Computed values

- gas-phase dissociative electron attachment e⁻ + SnCl3(acac) → SnCl2(acac) + Cl⁻, acac: acetylacetonato: r2SCAN-D4//ωB97X-D3(BJ) (remark: not checked against measurements) thermochemical threshold energy at 0 K -0.14 eV
- dissociative ionization of gas-phase CoFCl by electron impact to give CoCl⁺ + F + 2e⁻: CCSD(T)//ωB97X-D3(BJ) (remark: not checked against measurements) thermochemical threshold energy at 0 K 13.87 eV
- gas-phase ion-pair formation e⁻ + InMe3(NH3) → InMe2(NH3)⁺ + CH3⁻ + e⁻: B2GP-PLYP-D3(BJ)//ωB97X-D3(BJ) (remark: not checked against measurements) thermochemical threshold energy at 0 K 7.82 eV
- gas-phase dissociative ionization e⁻ + GaMe2(OSiMe3) → GaMe2 + OSiMe3⁺ (rearranged) + 2 e⁻: PBE0-D3(BJ)//ωB97X-D3(BJ) (remark: not checked against measurements) thermochemical threshold energy at 0 K 10.71 eV
- the gas-phase ion-pair formation e⁻ + SiH2(py) → SiH2⁻ + pyridine⁺ + e⁻, py: pyridine: CCSD(T)//ωB97X-D3(BJ) (remark: not checked against measurements) thermochemical threshold energy at 0 K 9.40 eV
- gas-phase electron-impact dissociative ionization AlF3(C2H4) + e⁻ → F⁺ + AlF2(C2H4) + 2e⁻: CCSD(T)//ωB97X-D3(BJ) (remark: not checked against measurements) thermochemical threshold energy at 0 K 23.69 eV
- gas-phase dissociative ionization e⁻ + GeH3(NEtMe) → GeH3 + NEtMe⁺ (rearranged) + 2 e⁻: r2SCAN-D4//ωB97X-D3(BJ) (remark: not checked against measurements) thermochemical threshold energy at 0 K 8.05 eV
- gas-phase ion-pair formation e⁻ + BHEt2 → BHEt⁺ + C2H5⁻ + e⁻: r2SCAN-D4//ωB97X-D3(BJ) (remark: not checked against measurements) thermochemical threshold energy at 0 K 11.37 eV
- gas-phase electron-impact dissociative ionization AsO2Cl + e⁻ → O⁺ + AsOCl + 2e⁻: r2SCAN-D4//ωB97X-D3(BJ) (remark: not checked against measurements) thermochemical threshold energy at 0 K 16.64 eV
- gas-phase ion-pair process e⁻ + AlCl2(OH) → AlCl2⁺ + OH⁻ + e⁻: CCSD(T)//ωB97X-D3(BJ) (remark: not checked against measurements) thermochemical threshold energy at 0 K 11.52 eV
- gas-phase ion-pair formation e⁻ + SiMe2(OSiH3) → SiMe2⁺ + SiH3O⁻ + e⁻: ωB97M-V//ωB97X-D3(BJ) (remark: not checked against measurements) thermochemical threshold energy at 0 K 8.97 eV
- gas-phase electron-impact dissociative ionization C4H2 + e⁻ → H⁺ + CHCCC + 2e⁻, parent molecule: butadiyne: B2GP-PLYP-D3(BJ)//ωB97X-D3(BJ) (remark: this method's mean absolute error is over its lab check's limit) thermochemical threshold energy at 0 K 19.27 eV
- gas-phase dissociative ionization e⁻ + cyclopentanone → C5H7O (SMILES O=C1[CH]CCC1) + H⁺ + 2 e⁻: PBE0-D3(BJ)//ωB97X-D3(BJ) thermochemical threshold energy at 0 K 17.33 eV
- polar dissociation of an isolated CoOCl2 molecule to CoCl2⁺ and O⁻ by electron impact: B2GP-PLYP-D3(BJ)//ωB97X-D3(BJ) (remark: not checked against measurements) thermochemical threshold energy at 0 K 10.28 eV
- the gas-phase dissociative electron attachment e⁻ + BH2Ph → BHPh + H⁻: ωB97M-V//ωB97X-D3(BJ) (remark: not checked against measurements) thermochemical threshold energy at 0 K 3.80 eV
- the gas-phase ion-pair formation e⁻ + BH2(NH2) → BH(NH2)⁺ + H⁻ + e⁻: B2GP-PLYP-D3(BJ)//ωB97X-D3(BJ) (remark: not checked against measurements) thermochemical threshold energy at 0 K 10.82 eV
- dissociative ionization of gas-phase VOCl2 by electron impact to give VOCl⁺ + Cl + 2e⁻: r2SCAN-D4//ωB97X-D3(BJ) (remark: not checked against measurements; an electronic state is unsure) thermochemical threshold energy at 0 K 12.96 eV
- the gas-phase dissociative ionization e⁻ + MoH(CO)4 → Mo(CO)4 + H⁺ + 2 e⁻: PBE0-D3(BJ)//ωB97X-D3(BJ) (remark: not checked against measurements) thermochemical threshold energy at 0 K 15.28 eV
- the gas-phase dissociative ionization e⁻ + GeCl3(NEtMe) → GeCl3 + NEtMe⁺ (rearranged) + 2 e⁻: PBE0-D3(BJ)//ωB97X-D3(BJ) (remark: not checked against measurements) thermochemical threshold energy at 0 K 8.17 eV
- the gas-phase dissociative electron attachment e⁻ + TiCl3(SMe) → TiCl2(SMe)⁻ + Cl: PBE0-D3(BJ)//ωB97X-D3(BJ) (remark: not checked against measurements) thermochemical threshold energy at 0 K 2.15 eV
- e + Cu(N2) → N2+ + Cu- + e (ion-pair production, gas phase): CCSD(T)//ωB97X-D3(BJ) (remark: not checked against measurements) thermochemical threshold energy at 0 K 14.32 eV
- polar dissociation of an isolated SbHCl molecule to SbH⁺ and Cl⁻ by electron impact: PBE0-D3(BJ)//ωB97X-D3(BJ) (remark: not checked against measurements) thermochemical threshold energy at 0 K 8.36 eV
- the gas-phase dissociative electron attachment e⁻ + NiCl(OH) → NiCl⁻ + OH: ωB97M-V//ωB97X-D3(BJ) (remark: not checked against measurements; a ground state's spin is unsure) thermochemical threshold energy at 0 K 2.30 eV
- dissociative ionization of gas-phase InH(NH2) by electron impact to give In(NH2)⁺ + H + 2e⁻: PBE0-D3(BJ)//ωB97X-D3(BJ) (remark: not checked against measurements) thermochemical threshold energy at 0 K 8.87 eV
- gas-phase dissociative electron attachment e⁻ + SnMe2(tBu) → SnMe2⁻ + tBu: PBE0-D3(BJ)//ωB97X-D3(BJ) (remark: not checked against measurements) thermochemical threshold energy at 0 K 0.45 eV
- polar dissociation of an isolated RuO3 molecule to RuO2⁺ and O⁻ by electron impact: PBE0-D3(BJ)//ωB97X-D3(BJ) (remark: not checked against measurements) thermochemical threshold energy at 0 K 12.69 eV
- the gas-phase dissociative electron attachment e⁻ + CF2I2 → CF2I⁻ + I: r2SCAN-D4//ωB97X-D3(BJ) (remark: not checked against measurements) thermochemical threshold energy at 0 K -0.43 eV
- the gas-phase dissociative electron attachment e⁻ + IrCp(SMe2) → IrCp⁻ + Me2S: B2GP-PLYP-D3(BJ)//ωB97X-D3(BJ) (remark: not checked against measurements; a ground state's spin is unsure) thermochemical threshold energy at 0 K 1.32 eV
- gas-phase dissociative ionization e⁻ + Te(NH2)(NEtMe) → Te(NEtMe) + NH2⁺ + 2 e⁻: ωB97M-V//ωB97X-D3(BJ) (remark: not checked against measurements) thermochemical threshold energy at 0 K 13.32 eV
- dissociative ionization of gas-phase InH2Cl by electron impact to give InH2⁺ + Cl + 2e⁻: ωB97M-V//ωB97X-D3(BJ) (remark: not checked against measurements) thermochemical threshold energy at 0 K 10.88 eV
- polar dissociation of an isolated XeF4 molecule to XeF3⁺ and F⁻ by electron impact: ωB97M-V//ωB97X-D3(BJ) (remark: not checked against measurements) thermochemical threshold energy at 0 K 9.61 eV
- the gas-phase dissociative electron attachment e⁻ + BMe2(NH3) → BMe2⁻ + NH3: B2GP-PLYP-D3(BJ)//ωB97X-D3(BJ) (remark: not checked against measurements) thermochemical threshold energy at 0 K 0.81 eV